Computed values

With optB88-vdW, we obtain for La6AlSb2 (10-10) [P-62m, hexagonal] (7.3 Å film) (remark: doubtful: it includes the strain energy of another functional's geometry) a surface energy of 0.9 J/m2. Calculations on the (001) surface of Fe2Al [I41/amd] (16.7 Å film) with MEAM (force field) yield a surface energy of 1.8 J/m2. With r²SCAN+rVV10, we obtain for Sn3Ge4C (11-20) [P3m1, trigonal] (4.0 Å film) a surface energy of 0.8 J/m2. Calculations on MgRhSb (110) [F-43m, cubic] (13.1 Å film) with PET-OMat-S (machine-learned potential) yield a surface energy of 0.9 J/m2. With LDA, we obtain for AgCu4 (110) [P4/mmm, tetragonal] (7.6 Å film) (remark: doubtful: it includes the strain energy of another functional's geometry) a surface energy of 1.7 J/m2. Calculations on the (111) surface of V [Im-3m] (7.7 Å film) with r²SCAN-L (remark: doubtful: it includes the strain energy of another functional's geometry) yield a surface energy of 2.8 J/m2. When V (bcc, Im-3m) is measured, the mean surface energy is 2.5 J/m². Calculations on the (10-11) surface of Ni2AuIn4 [R-3m] (7.2 Å film) with HSE12s (remark: doubtful: it includes the strain energy of another functional's geometry) yield a surface energy of 0.8 J/m2. With PBEsol, we obtain for RbZnP (11-20) [P63/mmc, hexagonal] (10.1 Å film) a surface energy of 0.5 J/m2. With PET-OMat-S (machine-learned potential), we obtain for the (001) surface of CaPdAs2 [Cmcm] (9.3 Å film) a surface energy of 0.5 J/m2. Calculations on the (010) surface of Ag2SiTe3 [Imm2] (19.4 Å film) with PBEsol yield a surface energy of 0.2 J/m2. Calculations on HfAu4Ga (100) [Cmmm, orthorhombic] (9.8 Å film) with HSE06 (remark: doubtful: it includes the strain energy of another functional's geometry) yield a surface energy of 1.1 J/m2. With PET-OMat-S (machine-learned potential), we obtain for Y2IrNi (010) [P21/m, monoclinic] (8.1 Å film) a surface energy of 1.3 J/m2. Calculations on Cs2TlRuF6 (110) [Fm-3m, cubic] (6.5 Å film) with PBEsol yield a surface energy of 0.2 J/m2. With HISS+SOC, we obtain for the (11-20) surface of Pb2SnSeTe2 [P3m1] (6.7 Å film) (remark: doubtful: it includes the strain energy of another functional's geometry) a surface energy of 0.3 J/m2. Calculations on the (110) surface of Pd7Al3 [C2/m] (11.6 Å film) with MEAM (force field) yield a surface energy of 1.6 J/m2. With MEAM (force field), we obtain for V7Co6 (10-11) [R-3m, rhombohedral] (8.0 Å film) a surface energy of 2.5 J/m2. Calculations on RuCoAl (001) [Cmcm, orthorhombic] (6.4 Å film) with PBEsol yield a surface energy of 2.1 J/m2. With AM05, we obtain for MoNi8 (100) [I4/mmm, tetragonal] (3.7 Å film) (remark: doubtful: it includes the strain energy of another functional's geometry) a surface energy of 3.0 J/m2. With HSE06, we obtain for the (100) surface of LaRhAsO [P4/nmm] (8.2 Å film) (remark: doubtful: it includes the strain energy of another functional's geometry) a surface energy of 0.9 J/m2. Calculations on the (110) surface of ZrTa2NbN4 [P4mm] (11.0 Å film) with r²SCAN+D3(BJ)-ATM+SOC (remark: doubtful: it includes the strain energy of another functional's geometry) yield a surface energy of 1.6 J/m2. With HISS, we obtain for Rh2NiAl (110) [Fm-3m, cubic] (4.2 Å film) (remark: doubtful: it includes the strain energy of another functional's geometry) a surface energy of 2.0 J/m2. Calculations on the (010) surface of Nb3MoCN2 [Immm] (10.9 Å film) with PBEsol yield a surface energy of 1.9 J/m2. With HISS, we obtain for Hf2CoAu (001) [P21/m, monoclinic] (12.2 Å film) (remark: doubtful: it includes the strain energy of another functional's geometry) a surface energy of 1.8 J/m2. With EAM (force field), we obtain for Fe7Co (11-20) [P-6m2, hexagonal] (4.9 Å film) a surface energy of 1.7 J/m2. Calculations on RuSnSe (100) [P21/c, monoclinic] (11.8 Å film) with MS1 (remark: doubtful: it includes the strain energy of another functional's geometry) yield a surface energy of 0.8 J/m2. Calculations on the (010) surface of LaCoC [P21/c] (12.5 Å film) with r²SCAN+rVV10 yield a surface energy of 1.7 J/m2. Calculations on Zr2AgIn (110) [P4/mmm, tetragonal] (4.4 Å film) with r2SCAN yield a surface energy of 1.4 J/m2. Calculations on Mg3PdGa2Al3 (10-10) [P-62m, hexagonal] (5.9 Å film) with r2SCAN yield a surface energy of 1.0 J/m2. With r²SCAN+D4, we obtain for Cu3InSe4 (100) [I-42m, tetragonal] (14.0 Å film) (remark: doubtful: it includes the strain energy of another functional's geometry) a surface energy of 0.9 J/m2. Calculations on hcp Ni (10-11) (7.5 Å film) with EAM (force field) yield a surface energy of 1.8 J/m2. When Ni (Fm-3m) is measured, the mean surface energy is 1.9 J/m² (at high temperature, weighted wire creep). With PET-OMat-S (machine-learned potential), we obtain for Cu2CdGeSSe3 (010) [Cm, monoclinic] (16.0 Å film) a surface energy of 0.4 J/m2. With r2SCAN, we obtain for YAuO (100) [P4/nmm, tetragonal] (5.7 Å film) a surface energy of 1.1 J/m2.